Computed values

dried amorphous SiO2, with strained, exposed Si and 1.4 free OH per nm², O atom (in C3H6O; bonded to C, and to Si of the surface) of reacted acetone (inserted into a surface Si-O bond), coverage 0.69 per nm² by r²SCAN+rVV10 (remark: one small patch, and a learned potential made the glass; the surface is metastable, as it has a lower form; other products may be lower) → bond length d(O-C) 1.44 Å, O(adsorbate)-Si(surface) bond distance 1.62 Å, perpendicular height above the outermost heavy atom of the adsorbate-free substrate -1.8 Å
Ir(111), with a quarter layer of O in fcc hollows (2×2), O atom (in C2H5O; bonded to C, and to Ir of the surface) of reacted Si(OEt)4 (split into C6H15O3Si (on Ir and O) and C2H5O (on Ir)), coverage 0.98 per nm² by r²SCAN+rVV10 (remark: other products may be lower) → bond length d(O-C) 1.40 Å, O(adsorbate)-Ir(surface) bond distance 1.96 Å, perpendicular height above the outermost heavy atom of the adsorbate-free substrate 0.8 Å
bare monoclinic HfO2(001), O atom (in C2H3O; bonded to C, and to Hf of the surface) of reacted acetic acid (split into C2H3O (on Hf and O) and OH (on Hf)), coverage 0.95 per nm² by r²SCAN+rVV10 (remark: the surface is metastable, as it has a lower form; other products may be lower) → bond length d(O-C) 1.24 Å, O(adsorbate)-Hf(surface) bond distance 2.13 Å, perpendicular height above the outermost heavy atom of the adsorbate-free substrate 0.4 Å
hydroxylated α-Al2O3(0001), with 15.3 bridging OH per nm², O atom (in C3H8AlO2; bonded to C and Al; accepting an H bond from O) of the adsorbed product of the step O-AlMe(OiPr)* + H2O → O-Al(OH)(OiPr)* + CH4 (earlier: AlMe2(OiPr) monomer binds at O-H and loses Me as CH4), coverage 0.73 per nm² by r²SCAN+rVV10 (remark: the product may have lower forms) → bond length d(O-C) 1.40 Å, bond length d(O-Al) 1.81 Å, accepted H-bond length (H···acceptor, O donor) 1.71 Å, perpendicular height above the outermost heavy atom of the adsorbate-free substrate 2.1 Å
pristine RuAl (110) facet, O atom (in C6H15O3Si; bonded to C and Si) of reacted Si(OEt)4 (split into C6H15O3Si (on Al and Ru) and C2H5O (on Al and Ru)), coverage 1.00 per nm² by r²SCAN+rVV10 (remark: other products may be lower) → bond length d(O-C) 1.43 Å, bond length d(O-Si) 1.66 Å, perpendicular height above the outermost heavy atom of the adsorbate-free substrate 3.5 Å